Simulation summary

At the r2SCAN meta-GGA level, SrScIO6 (P-31c) shows a net magnetization of 0.00 Bohr magnetons per atom. According to r2SCAN meta-GGA, a (001)-oriented surface of N3Sc2Ti (I4/mmm) has a vacuum work function of 2.02 eV. According to Boltzmann equation in r²SCAN+rVV10, AgCd2GaTe4 (Cm) (remark: without scattering by electrons) has a ratio of κL in the most conductive direction to that in the least conductive at 300 K (Boltzmann transport, r²SCAN) of 1.22, a r2SCAN BTE phonon thermal conductivity κph in the direction of poorest heat conduction at 300 K of 1.17 W/mK, an isotropic average of the lattice thermal conductivity tensor at 300 K (Boltzmann transport, r2SCAN meta-GGA) of 1.28 W/mK and an average lattice thermal conductivity at 300 K for a grain size of 20 nm (r2SCAN+rVV10) of 0.608 W/mK. According to r2SCAN meta-GGA, Ga3GeY4 (Pmm2) has an incompressibility of 76 GPa.